Simulation summary

r²SCAN+rVV10 gives hydrogen at an interstitial site (H_i) in AgInTe2 (P-4m2) (remark: in a cell of 8 atoms) a change in cell volume induced by one extra hydrogen atom of 12.6 Å³.
r²SCAN predicts that hydrogen at an interstitial site (H_i) in GdMgAlO4 (Pnma) has a change in cell volume induced by one extra hydrogen atom of 2.7 Å³ and a total magnetic moment of the cell with one extra H atom relative to the pristine cell of 0.21 μ_B.
r²SCAN gives hydrogen at an interstitial site (H_i) in Zr3N4 (C2/c) a change in cell volume induced by one extra hydrogen atom of 0.6 Å³ and a total magnetic moment of the cell with one extra H atom relative to the pristine cell of 0.00 μ_B.
r²SCAN predicts that hydrogen at an interstitial site (H_i) in CrMnFeAl3Si3 (C2/m) has a change in cell volume induced by one extra hydrogen atom of 3.9 Å³ and a total magnetic moment of the cell with one extra H atom relative to the pristine cell of 1 μ_B.
r²SCAN gives hydrogen at an interstitial site (H_i) in MgHfSi2O7 (Imma) a change in cell volume induced by one extra hydrogen atom of 4.2 Å³ and a total magnetic moment of the cell with one extra H atom relative to the pristine cell of 1 μ_B.
r²SCAN predicts that hydrogen at an interstitial site (H_i) in BiInSn6Te8 (Pm) has a change in cell volume induced by one extra hydrogen atom of 18.0 Å³ and a total magnetic moment of the cell with one extra H atom relative to the pristine cell of 0.00 μ_B.